First-principles data

| compound | symmetry | case | method | remark | E_surf [J m⁻²] |
|---|---|---|---|---|---|
| Pt2GeSi(100) surface | Pmma | slab thickness = 4.9 Å | PBEsol | - | 0.80 |
| Cu2GeS2Se(010) surface | Imm2 | slab thickness = 11.2 Å | GAM | doubtful: it includes the strain energy of another functional's geometry | 0.26 |
| FeIrPt6(100) surface | I4/mmm | slab thickness = 9.6 Å | PET-OMat-S (machine-learned potential) | - | 2.11 |
| Sr2Sc2Bi2S(100) surface | I4/mmm | slab thickness = 9.7 Å | LDA | doubtful: it includes the strain energy of another functional's geometry | 0.85 |